DFT results

With optB88-vdW, we obtain for HfMoSi4 [Cmme, No. 67] a formation energy per atom of -0.26 eV per atom.
Calculations on a 2D slab of GaInSSe (-0.75% biaxial strain in its plane) with DFT-PBEsol (remark: doubtful) yield a conduction band minimum below the vacuum level of 4.32 eV.
Calculations on GeSe6SiSn [P2, No. 3] (+1.6% biaxial strain in the (100) plane, other dimensions held) with HSE06@PBE yield a calculated VBM–CBM gap of 0.99 eV.
With DFT-PBEsol, we obtain for calcite-type zinc carbonate (+1% biaxial strain in the (0001) plane) an effective mass of electrons of 0.66 m_0.
With DFT (LDA), we obtain for Ga2NP [P3m1, No. 156] (remark: without LO-TO splitting) a top zone-centre optical mode of 574 cm-1.
Calculations on AgCuPt [P3m1, No. 156] with PET-OMat-S (machine-learned potential) yield an incompressibility of 151 GPa.
With SCAN, we obtain for AlFH2 [P4/mmm, No. 123] a V/N of 10.2 Å³/atom.
With hybrid DFT (HSE06), we obtain for a sheet of V2Se3Te (on the lattice of Mo2Se3Te) (remark: doubtful: the run may have ended in a false, metastable or unconverged electronic or spin state) a maximum local spin moment of 1.488 μ_B.
With DFT (LDA), we obtain for α-tin monosulfide [Pnma, No. 62] (-2.4% biaxial strain in the (100) plane) a strain-induced change in total energy of 9.007 meV per atom and an average in-plane stress (σ_xx + σ_yy)/2 (tensile > 0) of -2.748 GPa.
Calculations on titanium orthosilicate [P21, No. 4] (on the lattice of SiGeO4) with DFT (r2SCAN) (remark: doubtful) yield an effective mass of electrons of 4.82 m_0.
Calculations on ScPb2TaO6 [Amm2] (+1.2% biaxial strain in the (010) plane) with hybrid DFT (HSE06) yield a calculated lowest direct bandgap of 4.089 eV.
With DFT-PBE, we obtain for Hf2ZrN2 [R-3m] (+2.4% biaxial strain in the (10-10) plane) a DOS near E_F (about ±0.2 eV) of 0.400 states/eV per atom, a strain-induced change in total energy of 20.88 meV per atom and an average in-plane stress (σ_xx + σ_yy)/2 (tensile > 0) of 9.519 GPa.
With DFT-PBE, we obtain for B3V2 [Cmcm, No. 63] (+1.5% shear strain between [001] and [010]) a DOS near E_F (about ±0.2 eV) of 0.405 states/eV per atom, a strain-induced change in total energy of 1.463 meV per atom and a shearing stress of 3.750 GPa.
As measured, ZnSe0.5Te0.5 (alloy, F-43m) has a band gap of 2.3 eV. Calculations on SeTeZn2 [P3m1, No. 156] with HSE06@PBE yield a calculated VBM–CBM gap of 1.33 eV.
Calculations on Cu2InO4Sc [P-3m1, No. 164] with DFT-PBE yield a single-crystal elastic constant C33 of 332.7 GPa, a single-crystal elastic constant C44 of 20.00 GPa, a Poisson's ratio from the Hill-averaged bulk and shear moduli of 0.354, a longitudinal sound speed in the polycrystalline material of 5.853 km/s, a transverse sound velocity v_t of the polycrystalline aggregate of 2.782 km/s and a θ_D^el of 390.3 K.
With DFT-PBEsol, we obtain for LiNbO3-type zinc metatitanate [R3c, No. 161] a V/N of 10.2 Å³/atom.